{"compound": "MoTiN₂", "space_group": "P4/mmm", "method": "GGA-PBEsol", "density of states N(E) averaged over approximately E_F ± 0.2 eV [states/eV per atom]": 0.566, "Fermi velocity averaged over the Fermi surface [10⁵ m/s]": 5.512}
{"compound": "Ag2Cu3Se4", "space_group": "P-43m", "system": "+0.8% biaxial strain in the (001) plane", "method": "GGA-PBEsol", "remark": "doubtful", "density of states N(E) averaged over approximately E_F ± 0.2 eV [states/eV per atom]": 0.731}
{"compound": "Al₅Cu₃Pt₂", "space_group": "P4/mmm", "method": "r²SCAN", "remark": "doubtful", "density of states N(E) averaged over approximately E_F ± 0.2 eV [states/eV per atom]": 0.248}
{"compound": "TaSiC2", "space_group": "P63mc", "method": "rSCAN", "density of states N(E) averaged over approximately E_F ± 0.2 eV [states/eV per atom]": 0.327}
{"compound": "Zr₂TaC₂N", "space_group": "P3m1", "system": "with the lattice vectors of HfZr₂C₂N", "method": "PW91", "density of states N(E) averaged over approximately E_F ± 0.2 eV [states/eV per atom]": 0.311}
{"compound": "cubic NbN", "method": "r²SCAN", "density of states N(E) averaged over approximately E_F ± 0.2 eV [states/eV per atom]": 0.433, "Fermi velocity averaged over the Fermi surface [10⁵ m/s]": 8.980}
{"compound": "SnTi₂SrS₆", "space_group": "P4/mmm", "method": "MS2", "density of states N(E) averaged over approximately E_F ± 0.2 eV [states/eV per atom]": 0.199}
{"compound": "Ta3WN4", "space_group": "Imm2", "system": "-1% biaxial strain in the (010) plane", "method": "GGA-PBEsol", "density of states N(E) averaged over approximately E_F ± 0.2 eV [states/eV per atom]": 0.287, "E_strain [meV per atom]": 5.321, "average of the two in-plane principal stresses (tension taken as positive) [GPa]": -8.134}
{"compound": "VTa₃C₄", "space_group": "Pm-3m", "system": "with the lattice vectors of Hf₃VC₄", "method": "GGA-PBEsol", "density of states N(E) averaged over approximately E_F ± 0.2 eV [states/eV per atom]": 0.482, "spin polarization ratio near the Fermi energy [%]": 9.05, "arithmetic mean of the Voigt and Reuss shear moduli [GPa]": 185.5, "Young's modulus E in the Hill approximation [GPa]": 437.0, "stiffness matrix element C12 [GPa]": 79.67, "stiffness matrix element C44 [GPa]": 165.8}
{"compound": "MoP", "space_group": "I4₁md", "system": "with the lattice vectors of TaP", "method": "LAK", "density of states N(E) averaged over approximately E_F ± 0.2 eV [states/eV per atom]": 0.596, "Fermi velocity averaged over the Fermi surface [10⁵ m/s]": 4.018}
{"compound": "hexagonal ReB2", "space_group": "P63/mmc", "system": "-1% uniaxial strain along [1-100]", "method": "GGA-PBEsol", "density of states N(E) averaged over approximately E_F ± 0.2 eV [states/eV per atom]": 0.213, "E_strain [meV per atom]": 1.850, "applied uniaxial stress (σ > 0 for tension) [GPa]": -6.419}
{"compound": "body-centered tetragonal Ga", "method": "GGA-PBE", "density of states N(E) averaged over approximately E_F ± 0.2 eV [states/eV per atom]": 0.403, "Fermi velocity averaged over the Fermi surface [10⁵ m/s]": 15.60, "stiffness matrix element C11 [GPa]": 56.55, "stiffness matrix element C12 [GPa]": 43.01, "stiffness matrix element C13 [GPa]": 49.54, "stiffness matrix element C33 [GPa]": 48.79}
{"compound": "WNbS₃Te", "space_group": "P3m1", "system": "+3% (0001) biaxial strain, out-of-plane dimension fixed", "method": "DFT-LDA", "density of states N(E) averaged over approximately E_F ± 0.2 eV [states/eV per atom]": 0.766}
{"compound": "delafossite CoPdO₂", "space_group": "R-3m", "system": "-1.5% uniaxial deformation along [11-20]", "method": "GGA-PBEsol", "remark": "doubtful", "density of states N(E) averaged over approximately E_F ± 0.2 eV [states/eV per atom]": 0.176}
{"compound": "ZnTiIr2", "space_group": "Fm-3m", "system": "-2.4% biaxial strain in the (111) plane", "method": "r²SCAN", "remark": "doubtful", "density of states N(E) averaged over approximately E_F ± 0.2 eV [states/eV per atom]": 0.078}
{"compound": "hexagonal close-packed Zr", "system": "under 4 GPa", "method": "DFT-LDA", "density of states N(E) averaged over approximately E_F ± 0.2 eV [states/eV per atom]": 1.023, "Fermi velocity averaged over the Fermi surface [10⁵ m/s]": 3.666}